At the PBEsol ΔSCF on r2SCAN+rVV10 geometries level, a surface W atom (bonded to 10 W, and to Cl of the adsorbate; level with the adsorbate-free surface's top heavy atom; one of 9 alike) beside reacted MoCl5 (split into Cl2Mo (on W) and 3 × Cl (on W)) on clean (110) surface of tungsten (surface concentration Γ = 0.88 nm⁻²) (remark: its lab check passed, but had no case like this; other products may be lower) shows a core-level W 4f7/2 binding energy (from the Fermi level, calibrated to one measured line) of 31.20 eV and a core-level W 4f7/2 binding-energy shift (relative to the substrate's own line) of -0.19 eV.